Computed values

monoclinic HfO2, N-H pair (N_i–H_i), net spin 0 μB at charge 0 and 1 μB at charge -1; HISS (remark: a lower electronic state was found; one charge is never the lowest (negative U); the host also self-traps holes; such values missed their lab check); vertical emission energy if radiative (hole capture at charge -1): 1.16 eV